Calculated properties

cubic ordered Sn0.125Ge0.875 (#215), (1 0 0) facet by r2SCAN+rVV10 -> specific surface energy 1.1 J/m²
triclinic ordered Na0.75Li0.25CdAlP2 (#1), start: r²SCAN by G0W0 from r2SCAN -> lowest direct r2SCAN+G0W0 bandgap 2.50 eV, direct QP gap minus fundamental QP gap (G_0W_0 from r2SCAN) 0.00 eV
NaZr6C2 (P-3m1) by r2SCAN meta-GGA (remark: the magnetic order is undecided) -> largest atomic magnetic moment 0.30 μB, μ0M 0.03 T, unsigned degree of spin polarisation at EF 1 %, energetic preference for ferromagnetism over the lowest-lying alternative ordering 0.0 meV per magnetic atom
triclinic Os4Y5Sr7O24 (#1) by r2SCAN meta-GGA -> net magnetic moment μ 0.0 μB per atom
tetragonal ThLi2Ge2 (#139) by r2SCAN meta-GGA -> heat of formation -0.6 eV/atom
monoclinic Hf9Ca2P12 (#12), (0 0 1) facet by r2SCAN meta-GGA -> work function φ 1.5 eV
MgAgAs-type SnAuLu by r2SCAN meta-GGA -> ρ 11.28 g/cm3, ΔE vs. competing phases -162 meV atom⁻¹, cohesive energy 4.52 eV/atom
tetragonal Fe2ScSi2 (#139), (1 0 3) facet by r2SCAN meta-GGA -> work function φ 4.1 eV
monoclinic PdNiTe (#11) by r2SCAN+rVV10 -> net magnetic moment μ 0.0 μB per atom
monoclinic PbCs2S3 (#12) by r2SCAN meta-GGA -> heat of formation -0.9 eV/atom
rhombohedral Ni2Co (#166), transition: Curie by r2SCAN linear response -> mean-field Curie temperature from linear-response theory 2090 K, linear-response Curie–Weiss temperature ΘCW 2090 K, magnon band width W_mag (linear-response method) 438 meV
ZnSiP2 (Pna21) by HSE06 hybrid DFT -> Nv*K* for holes (HSE06) 1.2, minimum effective mass of holes over all directions at the HSE06 level 0.29 m₀, maximum effective mass of holes over all directions with the HSE06 hybrid functional 1.07 m₀, smallest HSE06-calculated vertical energy distance from the hole band to the next band near the VB edge 0.05 eV, assured hole complexity factor calculated with the HSE06 hybrid functional 1.2, assured hole DOS mass mdh calculated with the HSE06 hybrid functional 0.62 m₀
Cs2Li2SeS (C2/m), (100) surface by HSE06, as a correction to r2SCAN (remark: the crystal distorts in a learned potential) -> HSE06 electron affinity 2.36 eV, ionization energy of the lowest-energy surface (HSE06) 4.87 eV
Ca3Zr5O13 (P-1), (104) surface by r2SCAN meta-GGA -> specific surface energy 1.0 J/m²
orthorhombic TaHfBC (#63), (0 1 0) facet by r2SCAN meta-GGA -> work function φ 5.2 eV
monoclinic MoLi4O5 (#15), (1 1 1) facet by r2SCAN+U -> specific surface energy 0.6 J/m²
orthorhombic LuGe2 (#63) by r2SCAN meta-GGA -> B0 81 GPa
La3BSb (Pm-3m) by r2SCAN meta-GGA -> ρ 6.12 g/cm3, ΔE vs. competing phases 230 meV atom⁻¹, cohesive energy 4.68 eV/atom, N(EF) 0.71 per eV per atom
α-WSnO4 by r2SCAN+rVV10 -> ρ 7.49 g/cm3, ΔE vs. competing phases 4 meV atom⁻¹, cohesive energy 5.94 eV/atom
NiPt2Hg2 (I4/mmm) by r2SCAN meta-GGA -> net magnetic moment μ 0.0 μB per atom
triclinic TcAl6InAg8F32 (#2), (2 2 1) facet by r2SCAN meta-GGA -> specific surface energy 0.4 J/m²
rhombohedral Zn2LiPSe (#160) by r2SCAN+rVV10 -> modulus of rigidity 40 GPa, Young's modulus 100 GPa
orthorhombic TaCa2N3 (#36) by r2SCAN meta-GGA -> heat of formation -1.5 eV/atom
orthorhombic GaNbTi3Ge7 (#44), (0 0 1) facet by r2SCAN meta-GGA -> specific surface energy 1.2 J/m²
Ni2GaSn (P21) by r2SCAN+rVV10 -> modulus of rigidity 29 GPa, Young's modulus 82 GPa
monoclinic Ba8Cu4NO32As7 (#6) by r2SCAN+U -> heat of formation -2.0 eV/atom
rhombohedral ScAuO2 (#166) by r2SCAN meta-GGA -> ρ 8.24 g/cm3, ΔE vs. competing phases 18 meV atom⁻¹, cohesive energy 5.71 eV/atom
GeSbAsO6 (P3) by r2SCAN+rVV10 -> volume 12 Å^3/atom
orthorhombic GdK5O4 (#59) by HSE06 hybrid DFT -> calculated direct band gap 3.46 eV, calculated band gap with SOC 3.44 eV
rhombohedral Sr3P2O (#167) by G0W0 from r2SCAN (with r2SCAN's spin-orbit coupling added) -> calculated minimum direct band gap (G0W0+SOC) 2.56 eV, lowest direct bandgap relative to the fundamental bandgap (one-shot GW with spin-orbit interaction) 0.10 eV
rhombohedral CrCoO3 (#161), (10-14) facet by r2SCAN meta-GGA -> specific surface energy 1.9 J/m²
rhombohedral VAl3O6 (#148), (10-14) facet by r2SCAN+U -> specific surface energy 1.7 J/m²